First-principles data

The initial uptake of tricarbonyl(trimethylenemethane)ruthenium after the inhibitor (dimethylamino)trimethylsilane (100 Pa; a full layer wherever it stays) on TiN(111), with a full layer of F in the places of the next N versus amorphous SiO2 with 4.1 OH per nm² (precursor at 10 Pa) was studied in transition-state theory on optB88-vdW//r²SCAN+rVV10 (no better than guessing on published processes) (remark: r2SCAN+rVV10 missed its lab check on sticking probabilities; first steps on ideal surfaces, not a film's selectivity; one patch of a glass that a learned potential made; the limits are for a further step that takes 1 s or no time; the reference surface relaxed to a lower form; the slab has a lower form; this approach missed its lab check on selectivity; uptake on F-covered TiN may be too high; uptake on SiO2 is rough), where its lower limit of log10 of the uptake rate on F-covered TiN over that on SiO2 (150 °C) equals 13.0, its lower limit of log10 of the uptake rate on F-covered TiN over that on SiO2 (250 °C) equals 11.0, its upper limit of log10 of the uptake rate on F-covered TiN over that on SiO2 (150 °C) equals 17.5 and its upper limit of log10 of the uptake rate on F-covered TiN over that on SiO2 (250 °C) equals 15.7.